## tetragonal ordered InNa0.5Li0.5O in #123, m/n superlattice, m = 2, n = 2
DFT (PBE) results
ΔHf: -1.0 eV per atom

## orthorhombic MnFeCo2 in #71
WC results
total magnetic moment per atom: 2.1 Bohr magnetons per atom

## TiSnS2TeSe in P3m1, 2 + 2 superlattice
PBE+D3(BJ) results
average volume per atom: 23 Å³/atom

## TiMoSi2 in P-6m2
rSCAN results
mean density of states in a window of roughly ±0.4 eV centred on EF: 0.536 states/eV per atom

## rhombohedral ordered Cd0.5Zn0.5Se0.5Te0.5 in #160
DFT (PBEsol) results
remark: doubtful: it includes the strain energy of another functional's geometry
ΔHf: -0.5 eV per atom

## stannic sulfide, 2D sheet, 2L, θ = 180°, S atop Sn
PBE+D3(BJ) results
ionization energy: 6.7 eV

## BaSrZrTiO6 in Pm, 1 + 1 superlattice
PBE0 results
theoretical electronic band gap: 4.7 eV

## trigonal ordered Hf1.5Zr1.5O in #149, m/n superlattice, m = 2, n = 2
DFT (PBEsol) results
remark: doubtful: the k-mesh, or the interpolation on it, may be too coarse
mean density of states in a window of roughly ±0.4 eV centred on EF: 0.627 states/eV per atom

## monoclinic Li2Mg2BiAs in #11, m/n superlattice, m = 4, n = 4
DFT (PBEsol) results
mean density of states in a window of roughly ±0.4 eV centred on EF: 0.132 states/eV per atom

## trigonal ordered Al0.5Ga0.5As in #156, m/n superlattice, m = 1, n = 1
DFT (PBEsol) results
remark: doubtful
average volume per atom: 23 Å³/atom

## In2B2N2SbAs in R3m, 1 + 1 superlattice
PBE+D3(BJ) results
mean density of states in a window of roughly ±0.4 eV centred on EF: 0.081 states/eV per atom

## trigonal NaAlS2 in #156
DFT (PBE) results
remark: doubtful
directionally averaged hole effective mass (harmonic mean): 0.958 m₀

## tantalum disulphide, 2D sheet, bilayer, parallel stacking, S over S
DFT (r2SCAN) results
mean density of states in a window of roughly ±0.2 eV centred on EF: 0.515 states/eV per atom

## Th2N2BrCl in P4mm, 1 + 1 superlattice
DFT (PBEsol) results
directionally averaged hole effective mass (harmonic mean): 1.093 m₀
Voigt–Reuss–Hill shear modulus: 42.96 GPa
E_VRH: 108.5 GPa
highest Γ-point phonon frequency of the simulation cell: 561.0 cm⁻¹
Poisson's ratio (Voigt–Reuss–Hill average): 0.263
longitudinal sound speed in the polycrystalline material: 3.953 km/s

## eta-AuSn4 in #68
DFT-LDA results
mean density of states in a window of roughly ±0.4 eV centred on EF: 0.466 states/eV per atom

## Bi2S3, sheet, two layers, parallel, S over S
HSE06@PBE results
theoretical electronic band gap: 1.6 eV